Ge0.933Hg0.067Te (space group R3m), random alloy
functional: r2SCAN+rVV10
mean atomic volume: 27 Å³ per atom

alpha-Si$_3$N$_4$, substitutional Sb on the Si site, 6c site (0.08, 0.51, 0)
functional: DFT-HSE06
ε(1-/1+) − E$_v$: 3.17 eV
E$_c$ − ε(1-/1+): 2.96 eV
ε(2-/1-) − E$_v$: 5.44 eV
E$_c$ − ε(2-/1-): 0.70 eV
ε(3-/2-) − E$_v$: 5.68 eV
E$_c$ − ε(3-/2-): 0.46 eV

normal spinel TiMg$_2$O$_4$(111) surface, outermost layer half a layer of Mg, subsurface 4 O, from the bulk band edges
functional: DFT-r2SCAN
E$_{vac}$ − E$_{CBM}$: 0.2 eV

beta-FeP$_4$(010) surface, outermost layer FeP$_2$, subsurface 2 P, from the bulk band edges
functional: DFT-HSE06
E$_{vac}$ − E$_{CBM}$: 3.9 eV

Al$_3$Ba$_{10}$Ge$_7$(0001) surface (space group #193), outermost layer half a layer of Ba, subsurface 3 Ba
functional: DFT-r2SCAN
electron work function: 1.8 eV

PtIrBa$_4$ (space group #15)
functional: r2SCAN+rVV10
interlayer spacing in the crystal: 8.91 Å
nearest atom-pair distance across the interlayer gap: 4.48 Å

C$_{11}$H$_{13}$ClN$_2$O$_2$ (space group #4), O vacancy, 2a position with (x, y, z) = (0.41, 0.95, 0.15)
functional: r2SCAN+rVV10 with HSE06 band edges
ε(1-/0) − E$_v$: 3.89 eV
E$_c$ − ε(1-/0): 0.28 eV

Ba$_2$SiSe$_4$(001) surface (space group #11), outermost layer Ba, subsurface Se
functional: r2SCAN+rVV10
γ$_{surf}$: 0.5 J/m²

α-TeO$_2$(101) surface (space group #92), outermost layer Te, subsurface O
functional: DFT-r2SCAN
Δz of surface Te (positive away from the slab center): -0.18 Å

Sc$_2$CaO$_4$ (space group #227), Ca-on-Sc antisite defect
functional: r2SCAN with HSE06 band edges
remark: further charges may be stable
N$_{unpaired}$ (q = 0): 1
N$_{unpaired}$ (q = -1): 0.00

TiMg$_3$SrN$_4$ (space group #88), substitutional C on the N site, at (0.08, 0.08, 0.69), Wyckoff 16f
functional: DFT-HSE06
ε(0/1+) − E$_v$: 0.64 eV
E$_c$ − ε(0/1+): 2.96 eV
ε(1-/0) − E$_v$: 1.37 eV
E$_c$ − ε(1-/0): 2.23 eV

ordered Hg$_{0.5}$Zn$_{0.5}$S (space group #8), Zn vacancy, 2a position with (x, y, z) = (0.75, 0, 0.24)
functional: r2SCAN with HSE06 band edges
remark: further charges may be stable
ε(2+/4+) − E$_v$: 0.08 eV
E$_c$ − ε(2+/4+): 1.44 eV
ε(0/2+) − E$_v$: 0.45 eV
E$_c$ − ε(0/2+): 1.07 eV
ε(2-/0) − E$_v$: 0.62 eV
E$_c$ − ε(2-/0): 0.90 eV

α-Zr$_2$N$_2$S(01$\bar{1}$1) surface, outermost layer N, subsurface Zr, from the bulk band edges
functional: DFT-r2SCAN
valence band maximum below the vacuum level: 5.1 eV

AuNa$_2$Sb (space group #63), substitutional Cr on the Na site, at the chemical potential limit most favorable to the defect
functional: r2SCAN+rVV10 with HSE06 band edges
E$_f$(q = +2, E$_F$ = E$_{VBM}$): 1.27 eV
E$_f$(q = +1, E$_F$ = E$_{VBM}$): 0.96 eV
E$_f$(q = 0, E$_F$ = E$_{VBM}$): 1.18 eV

chalcopyrite-ordered GaSb$_{0.5}$As$_{0.5}$, substitutional Mg on the Ga site
functional: r2SCAN+rVV10 with HSE06 band edges
ε(1-/0) − E$_v$: 0.01 eV
E$_c$ − ε(1-/0): 1.05 eV

Sn$_{0.743}$Sr$_{0.257}$Te (space group #225), random alloy
functional: r2SCAN+rVV10
average Sn–Te nearest-neighbor distance: 3.20 Å
average Sr–Te nearest-neighbor distance: 3.28 Å

ordered W$_{0.75}$Mo$_{0.25}$Se$_2$ (space group #187), W vacancy, 1a position with (x, y, z) = (0, 0, 0)
functional: r2SCAN+rVV10 with HSE06 band edges
remark: further charges may be stable
zero-phonon line for electron capture in charge state 0: 0.89 eV
reorganization energy for electron capture by the q = 0 defect: 0.08 eV
vertical emission energy for radiative electron capture by the 0 state: 0.81 eV
emission FWHM at 300 K for electron capture in charge state 0: 0.15 eV

polar orthorhombic HfO$_2$, diffusion of Hf-site Nb via Hf vacancies, -3 charge state
functional: RPA+ on r2SCAN's orbitals
remark: The r2SCAN search in the smaller supercell gave a path whose top lies 0.3 eV above this path's highest saddle in that same cell; this method missed its lab check
activation energy for migration along [0 0 1]: 2.78 eV

Al$_{20}$V$_2$La(100) surface (space group #227), outermost layer half a layer of Al, subsurface Al
functional: DFT-r2SCAN
electron work function: 4.3 eV

WO$_2$Cl$_2$ (space group #26), substitutional Se on the Cl site
functional: r2SCAN+rVV10 with HSE06 band edges
remark: further charges may be stable
ε(1-/0) − E$_v$: 2.28 eV
E$_c$ − ε(1-/0): 0.92 eV

ordered CdSe$_{0.25}$S$_{0.75}$ (space group #31), H in an interstitial position
functional: DD-RSH-CAM
ε(1-/1+) − E$_v$: 2.36 eV
E$_c$ − ε(1-/1+): 0.25 eV

Sn$_6$SiO$_8$(100) surface (space group #216), outermost layer 2 O, subsurface 4 Sn, from the bulk band edges
functional: DFT-HSE06
valence band maximum below the vacuum level: 6.2 eV

cubic BAs, substitutional Al on the B site, at the chemical potential limit most favorable to the defect
functional: r2SCAN with HSE06 band edges
formation energy with the Fermi level at midgap: 2.09 eV

MoO$_3$ (space group #176), substitutional W on the Mo site
functional: r2SCAN with HSE06 band edges
remark: further charges may be stable
N$_{unpaired}$ (q = +3): 1
N$_{unpaired}$ (q = +1): 1
N$_{unpaired}$ (q = 0): 0.00